Compound & Space group & System & Functional & Remark & Result \\
\hline
orthorhombic Pb$_3$HgS$_2$Se$_2$ & Pmm2 & - & HISS & doubtful & calculated direct gap E$_g$,dir 1.071 eV \\
orthorhombic H$_2$HgNCl & Pmma & +1% strain along the [010] axis, no transverse cell relaxation & GW (G0W0 from HSE06) & - & calculated direct gap E$_g$,dir 5.262 eV \\
GaInS2 & R3m & - & TPSSh & - & calculated direct gap E$_g$,dir 1.726 eV \\
hexagonal AgYO$_2$ & P6$_3$/mmc & pressurized to 16 GPa & MGGAC & - & calculated direct gap E$_g$,dir 3.316 eV \\
CuGa2AsS2 & I-4m2 & -1% uniaxial strain along [100] & HISS & - & calculated direct gap E$_g$,dir 1.705 eV; strain energy 0.778 meV atom⁻¹; uniaxial stress σ (positive in tension) -1.263 GPa \\
CsNaSeF₆ & P312, No. 149 & (0001) plane strained biaxially by +2% & DFT-HSE06 & - & calculated direct gap E$_g$,dir 5.808 eV \\
CdI2-type SiS2 & P-3m1 & +3.6% shear strain between [11-20] and [0001] & DD-r2SCANH & - & calculated direct gap E$_g$,dir 3.120 eV \\
YGa4AlP6 & P3m1 & - & r2SCANh & - & calculated direct gap E$_g$,dir 2.115 eV \\
tetragonal Ga$_3$CuAs$_2$Te$_2$ & P$\bar{4}$m2 & (110) biaxial strain, ε = +0.5% & HISS & - & calculated direct gap E$_g$,dir 1.265 eV; strain energy 0.389 meV atom⁻¹; average in-plane stress (tensile positive) 0.514 GPa \\
trigonal AlScYN$_3$ & P3m1 & -1.6% uniaxial deformation along [1$\bar{1}$00] & SCAN0 & - & calculated direct gap E$_g$,dir 3.620 eV \\
CsZnSb & P63/mmc & - & DFT-HSE06 & - & calculated direct gap E$_g$,dir 1.077 eV \\
Al2B2P3As & P3m1 & - & BEEF-vdW & - & calculated direct gap E$_g$,dir 0.246 eV \\
trigonal AlGa$_2$As$_3$ & P3m1 & pressurized to 2 GPa & HSE12s & - & calculated direct gap E$_g$,dir 1.981 eV \\
tetragonal CdCuAgSiSe$_4$ & I$\bar{4}$ & - & DFT-HSE06 & - & calculated direct gap E$_g$,dir 1.426 eV; directional harmonic mean hole mass ⟨1/m$_h$*⟩⁻¹ 0.358 m_0 \\
orthorhombic Zn$_3$S$_2$Se & Pmn2$_1$ & - & DFT-r2SCAN & - & calculated direct gap E$_g$,dir 2.150 eV \\
monoclinic CdPbSrO$_2$ICl & Cm & at the lattice parameters of CaPbCdO$_2$ICl & DFT-HSE06 & - & calculated direct gap E$_g$,dir 3.987 eV \\